{"formula": "CoLaSi3", "sg": "I4mm, no. 107", "xc": "r²SCAN", "average DOS within approximately ±0.2 eV of the Fermi level [states/eV per atom]": 0.360, "ħω_p (directional average) [eV]": 3.834, "basal-plane Drude plasma energy ħω_p [eV]": 4.000, "intraband plasma energy for polarisation parallel to the c axis [eV]": 3.480, "direction-averaged ρλ [10⁻¹⁶ Ω m²]": 17.84, "basal-plane ρλ [10⁻¹⁶ Ω m²]": 17.24}
{"formula": "ZnLuCa", "sg": "I4mm, no. 107", "case": "at the lattice parameters of CaLaZn", "xc": "WC", "average DOS within approximately ±0.2 eV of the Fermi level [states/eV per atom]": 0.922, "mean Fermi velocity ⟨v_F⟩ [10⁵ m/s]": 3.214}
{"formula": "AgPdSc", "sg": "P6_3/mmc, no. 194", "xc": "GGA-PBEsol", "average DOS within approximately ±0.2 eV of the Fermi level [states/eV per atom]": 0.656, "ħω_p (directional average) [eV]": 5.132, "basal-plane Drude plasma energy ħω_p [eV]": 5.262, "intraband plasma energy for polarisation parallel to the c axis [eV]": 4.861, "direction-averaged ρλ [10⁻¹⁶ Ω m²]": 10.80, "basal-plane ρλ [10⁻¹⁶ Ω m²]": 9.762}
{"formula": "Hf6CNO", "sg": "P312", "case": "-4.5% uniaxial strain along [1-100]", "xc": "HSE", "average DOS within approximately ±0.2 eV of the Fermi level [states/eV per atom]": 0.485, "E_strain [meV per atom]": 29.16, "uniaxial normal stress (compression negative) [GPa]": -13.25}
{"formula": "In3Se2S2", "sg": "C2/m", "case": "-3% biaxial strain in the (001) plane", "xc": "r²SCAN", "average DOS within approximately ±0.2 eV of the Fermi level [states/eV per atom]": 0.184, "E_strain [meV per atom]": 15.02, "average in-plane stress (tensile positive) [GPa]": -3.446}
{"formula": "WO2 (tungsten dioxide)", "sg": "Fm-3m, no. 225", "case": "(001)-plane biaxial strain: +1%", "xc": "MS-B86bl", "average DOS within approximately ±0.2 eV of the Fermi level [states/eV per atom]": 1.463, "mean Fermi velocity ⟨v_F⟩ [10⁵ m/s]": 1.923, "E_strain [meV per atom]": 0.901, "average in-plane stress (tensile positive) [GPa]": 2.178}
{"formula": "Al2AuNb", "sg": "P4/mmm, no. 123", "xc": "HSE", "average DOS within approximately ±0.2 eV of the Fermi level [states/eV per atom]": 0.278, "mean Fermi velocity ⟨v_F⟩ [10⁵ m/s]": 6.070, "G_H [GPa]": 46.15, "aggregate Young's modulus Y (VRH) [GPa]": 125.4, "elastic constant C11 [GPa]": 261.2, "elastic constant C12 [GPa]": 74.46}
{"formula": "Zr3MgN", "sg": "Pmmm, no. 47", "xc": "r2SCAN+SOC", "average DOS within approximately ±0.2 eV of the Fermi level [states/eV per atom]": 0.499}
{"formula": "GeNb2GaSb2", "sg": "P-4m2, no. 115", "xc": "GGA-PBEsol", "average DOS within approximately ±0.2 eV of the Fermi level [states/eV per atom]": 0.329, "G_H [GPa]": 99.05, "aggregate Young's modulus Y (VRH) [GPa]": 239.3, "elastic constant C11 [GPa]": 227.7, "elastic constant C12 [GPa]": 94.54, "elastic constant C13 [GPa]": 79.59}
{"formula": "Hf3Zn2In", "sg": "P4/mmm", "case": "+1% uniaxial strain along [001], other dimensions held", "xc": "GGA-PBEsol", "average DOS within approximately ±0.2 eV of the Fermi level [states/eV per atom]": 0.735, "E_strain [meV per atom]": 0.833, "uniaxial normal stress (compression negative) [GPa]": 1.625}
{"formula": "Au4Pd2Sr", "sg": "I4/mmm, no. 139", "xc": "LDA", "average DOS within approximately ±0.2 eV of the Fermi level [states/eV per atom]": 0.382}
{"formula": "AuIr3", "sg": "R-3m, no. 166", "case": "(0001)-plane biaxial strain: +2%", "xc": "TASK", "average DOS within approximately ±0.2 eV of the Fermi level [states/eV per atom]": 0.868, "mean Fermi velocity ⟨v_F⟩ [10⁵ m/s]": 5.571}
{"formula": "GaPtV6", "sg": "Pm-3, no. 200", "xc": "OFR2", "remark": "doubtful", "average DOS within approximately ±0.2 eV of the Fermi level [states/eV per atom]": 1.253}
{"formula": "NiRuMo2", "sg": "P4/mmm, no. 123", "xc": "GGA-PBEsol", "average DOS within approximately ±0.2 eV of the Fermi level [states/eV per atom]": 0.621, "mean Fermi velocity ⟨v_F⟩ [10⁵ m/s]": 4.994, "G_H [GPa]": 132.5, "aggregate Young's modulus Y (VRH) [GPa]": 344.4, "elastic constant C11 [GPa]": 381.0, "elastic constant C12 [GPa]": 261.6}
{"formula": "hexagonal Mn3Ge", "sg": "P6_3/mmc, no. 194", "case": "-2.25% axial strain along [0001] at fixed cross-section", "xc": "BLYP", "average DOS within approximately ±0.2 eV of the Fermi level [states/eV per atom]": 1.325, "degree of spin polarisation around E_F [%]": -21.60, "largest local spin magnetic moment μ_spin [μB]": 1.964, "experimental value": "unstrained Mn3Ge (D0_19, P63/mmc): ordered moment = 2.4 μB (for Mn, 77 K, composition Mn3.4Ge)"}
{"formula": "Al6PtBa", "sg": "P4/mmm, no. 123", "xc": "BLYP", "average DOS within approximately ±0.2 eV of the Fermi level [states/eV per atom]": 0.313}
{"formula": "ScMoFe4", "sg": "F-43m", "xc": "AM05+SOC", "average DOS within approximately ±0.2 eV of the Fermi level [states/eV per atom]": 1.454, "largest local spin magnetic moment μ_spin [μB]": 1.797, "largest single-atom μ_orb (magnitude) [μB]": 0.058}
{"formula": "Rh2LaB2N", "sg": "I4/mmm, no. 139", "xc": "r2SCAN-L", "average DOS within approximately ±0.2 eV of the Fermi level [states/eV per atom]": 0.177}
{"formula": "Hf4SiC2S", "sg": "P-6m2, no. 187", "xc": "HSE", "average DOS within approximately ±0.2 eV of the Fermi level [states/eV per atom]": 0.284}
{"formula": "TlKGe", "sg": "P-6m2, no. 187", "xc": "r2SCAN+rVV10", "average DOS within approximately ±0.2 eV of the Fermi level [states/eV per atom]": 0.101}
{"formula": "NbAgRu", "sg": "P63/mmc", "case": "on the lattice of NbCuAg", "xc": "HSE", "average DOS within approximately ±0.2 eV of the Fermi level [states/eV per atom]": 0.694}
{"formula": "VC (vanadium carbide)", "sg": "Cmcm, no. 63", "case": "at the lattice parameters of VB", "xc": "vdW-DF3-opt2", "average DOS within approximately ±0.2 eV of the Fermi level [states/eV per atom]": 0.798, "mean Fermi velocity ⟨v_F⟩ [10⁵ m/s]": 3.608}
{"formula": "HfTaC2", "sg": "R3m, no. 160", "xc": "r²SCAN", "average DOS within approximately ±0.2 eV of the Fermi level [states/eV per atom]": 0.408, "mean Fermi velocity ⟨v_F⟩ [10⁵ m/s]": 4.207, "ħω_p (directional average) [eV]": 4.218, "basal-plane Drude plasma energy ħω_p [eV]": 4.768, "intraband plasma energy for polarisation parallel to the c axis [eV]": 2.812, "direction-averaged ρλ [10⁻¹⁶ Ω m²]": 12.69}
{"formula": "InCoMn2", "sg": "F-43m, no. 216", "case": "(111)-plane biaxial strain: -1.5%", "xc": "HISS", "remark": "not the ground state", "average DOS within approximately ±0.2 eV of the Fermi level [states/eV per atom]": 0.430, "degree of spin polarisation around E_F [%]": -59.93, "largest local spin magnetic moment μ_spin [μB]": 4.526}
{"formula": "SnCu6Sb", "sg": "Fm-3m, no. 225", "case": "at the lattice parameters of Rh6SnSb", "xc": "r²SCAN", "average DOS within approximately ±0.2 eV of the Fermi level [states/eV per atom]": 0.283}
{"formula": "Ca4Zn", "sg": "I4/mmm", "xc": "HSE", "average DOS within approximately ±0.2 eV of the Fermi level [states/eV per atom]": 0.859, "G_H [GPa]": 16.01, "aggregate Young's modulus Y (VRH) [GPa]": 38.08, "elastic constant C11 [GPa]": 48.72, "elastic constant C12 [GPa]": 0.67, "elastic constant C13 [GPa]": 13.40}
{"formula": "La2PSe", "sg": "P4/mmm, no. 123", "case": "at the lattice parameters of La2AsSe", "xc": "LDA", "average DOS within approximately ±0.2 eV of the Fermi level [states/eV per atom]": 0.339, "mean Fermi velocity ⟨v_F⟩ [10⁵ m/s]": 7.609}
{"formula": "CSi3Ge4", "sg": "R3m, no. 160", "xc": "HSE", "average DOS within approximately ±0.2 eV of the Fermi level [states/eV per atom]": 0.030}
{"formula": "Zn2NbTi", "sg": "P4/mmm, no. 123", "case": "+2% axial strain along [100] at fixed cross-section", "xc": "HSE", "average DOS within approximately ±0.2 eV of the Fermi level [states/eV per atom]": 0.484, "mean Fermi velocity ⟨v_F⟩ [10⁵ m/s]": 5.088, "E_strain [meV per atom]": 3.996, "uniaxial normal stress (compression negative) [GPa]": 4.033}
{"formula": "GaB3As4", "sg": "R3m", "case": "at 10 GPa", "xc": "GGA-PBEsol", "average DOS within approximately ±0.2 eV of the Fermi level [states/eV per atom]": 0.121}
{"formula": "AuRu2Y3", "sg": "P4/mmm, no. 123", "case": "+3% axial strain along [100] at fixed cross-section", "xc": "r2SCAN+rVV10", "average DOS within approximately ±0.2 eV of the Fermi level [states/eV per atom]": 0.521, "E_strain [meV per atom]": 10.43, "uniaxial normal stress (compression negative) [GPa]": 5.304}
{"formula": "Hf2CoN", "sg": "Cmcm", "xc": "TM", "average DOS within approximately ±0.2 eV of the Fermi level [states/eV per atom]": 0.648}